At the r2SCAN+U level, the (102) surface of V6O11 in P-1 shows a surface energy of 1.0 J/m².

At the r2SCAN+rVV10 level, a (110) slab of magnesium gallium tin nitride (MgGa2SnN4) in #31 shows a surface energy of 1.8 J/m².